Computed values

As measured, SrH2 (Pnma) has a cohesive energy of 2.69 eV per atom. As measured, SrH2 (orthorhombic, Pnma) has a density of 3.269 g/cm³. the strontium hydride SrH<sub>2</sub> in P6<sub>3</sub>/mmc, #194 was studied in r2SCAN, where its formation energy relative to the convex hull equals 45 meV per atom, its E<sub>coh</sub> equals 2.77 eV per atom and its calculated density equals 3.58 g/cm³.
Within r2SCAN, Li<sub>5</sub>BrO<sub>6</sub> in C2/m, #12 is found to have a formation energy relative to the convex hull of 0.0 meV per atom, an E<sub>coh</sub> of 3.51 eV per atom and a calculated density of 3.46 g/cm³.